DFT results

| crystal | symmetry | system | theory | remark | result |
|---|---|---|---|---|---|
| BaH4O3 | Pmc21 | neutral O vacancy (4-fold site), 32-atom cell, from the pure elements | GGA-PBEsol | - | formation energy E_f 3.87 eV |
| La2MnNiO6 | P21/c | (010) surface, 10.8 Å film | HSE06 | - | E_vac − E_VBM 6.44 eV |
| TaRuP | Pnma | neutral Ru-on-Ta antisite, 24-atom cell | r²SCAN | - | DOS near EF (about ±0.4 eV) 0.356 states/eV per atom |
| ordered In0.25Al0.125Ga0.625Te0.5S0.5 | Cm | - | rVV10 | - | formation enthalpy -0.46 eV atom⁻¹ |
| Mg3Sc6O | R-3m | point defect Va_{Sc}⁰ (site 2 of 2), 40-atom supercell, elemental reference states | optB88-vdW | doubtful: it includes the strain energy of another functional's geometry | formation energy E_f 1.26 eV |
| La4RhPd | P4/mcc | (101) surface plane, thickness t = 9.5 Å | HSE06 | - | DOS near EF (about ±0.2 eV) 0.809 states/eV per atom |
| TiSn2O6 | P4_2/mnm | point defect Cl_{O} (site 2 of 2), 1-in-24 replacement | SevenNet-l3i5 (machine-learned potential) | - | substitution energy E_sub 3.21 eV |
| ordered Mg0.25Cd0.75S0.75Se0.25 | P3m1 | (11-20) surface plane, thickness t = 10.4 Å | mTASK | - | conduction band minimum below the vacuum level 2.63 eV |
| Pt5Ag | Cmmm | - | PET-OMAD-S (machine-learned potential) | - | average volume per atom 15.2 Å³/atom |
| Co4PtNi3 | R3m | (11-20) surface plane, thickness t = 5.1 Å | r²SCAN | - | DOS near EF (about ±0.2 eV) 0.850 states/eV per atom; degree of spin polarisation around EF -60.47 %; maximum local spin moment 2.117 μB |
| Ni2Au3CuSn6 | P-31m | - | r²SCAN | - | DOS near EF (about ±0.4 eV) 0.379 states/eV per atom |
| YScGa2O6 | P-3 | - | HSE06 | - | formation enthalpy -2.90 eV atom⁻¹ |
| TiCoNiZn | I-4m2 | (100) surface plane, thickness t = 7.7 Å | r²SCAN | - | surface energy per unit area 2.36 J m-2 |
| NbAg3 | Fm-3m | - | WC | - | DOS near EF (about ±0.4 eV) 0.516 states/eV per atom; mixing enthalpy (reference states: Nb and Ag, both in space group Im-3m) 289.2 meV atom⁻¹ |
| ordered ZnS0.8Se0.2 | I-4 | - | r²SCAN | - | average volume per atom 20.1 Å³/atom |
| V2CrCo | P4/mmm | - | r²SCAN | doubtful | average volume per atom 12.1 Å³/atom |